Computed values

LiAsTeO6 in P-31c | r²SCAN+rVV10 | E_f -1.44 eV/atom
calcium nickel nitride in P42/mmc | OFR2 | E_f -0.76 eV/atom
CsLi2Ti30Mo6N39 in P-3 | r2SCAN | E_f -1.61 eV/atom
lanthanum silver telluride LaAg8Te6 in R-3 | r²SCAN+rVV10 | E_f -0.35 eV/atom
scandium oxide Sc5O7 in C2/m | r²SCAN+rVV10 | E_f -3.76 eV/atom
Mn8O40Si15W in P-1 | r²SCAN+U | E_f -2.73 eV/atom
Ba2N3Sb in Cmc21 | r2SCAN | E_f -0.42 eV/atom
ClNbS3Se2W2 in R3m | r²SCAN+rVV10 | E_f -0.99 eV/atom
intermetallic CuAu in Cmmm | r2SCAN | E_f -0.06 eV/atom [measured: CuAu (CuAu I, P4/mmm): formation enthalpy = -17.9 kJ/mol, or -0.0929 eV/atom (298 K)]
potassium niobium oxide K2Nb5O9 in P4/mmm | r2SCAN | E_f -2.56 eV/atom
AsHf12Li24N23 in R3 | r2SCAN | E_f -1.30 eV/atom
Ge2RaSeSi2Sr2 in I4cm | r²SCAN+rVV10 | E_f -0.93 eV/atom
zinc hydroxide fluoride in Pnma | r²SCAN+rVV10 | E_f -1.82 eV/atom
cesium mercury oxide Cs2HgO2 in I4/mmm | r²SCAN+rVV10 | E_f -1.20 eV/atom
gadolinium aluminum niobium oxide GdAl7Nb8O32 in Pm | r2SCAN | E_f -3.08 eV/atom
BaHfO7SSnSr3 in C2/m | r2SCAN | E_f -2.96 eV/atom
intermetallic Ni2Pd4AgAu3 in C2/m | r²SCAN+rVV10 | E_f -0.05 eV/atom
magnesium zirconium nitride Mg2Zr6N9 in C2/m | r2SCAN | E_f -1.71 eV/atom
titanium tin oxide Ti2SnO6 in I41/amd | r²SCAN+U | E_f -2.80 eV/atom
lutetium indium oxide LuIn3O6 in I212121 | r2SCAN | E_f -2.33 eV/atom
alpha-VO(SO4) in P4/n | r²SCAN+U+rVV10 | E_f -1.90 eV/atom [measured: VO(SO4) (phase not stated): formation enthalpy = -312.5 kcal/mol (298 K)]
cerium zinc molybdenum oxide CeZnMoO6 in P21212 | HSE06 | E_f -2.24 eV/atom
Br8Cd2Sb4Si in P3m1 | r²SCAN+rVV10 | E_f -0.68 eV/atom
samarium nickel aluminum silicide Sm6Ni16AlSi6 in Fm-3m | r2SCAN | E_f -0.59 eV/atom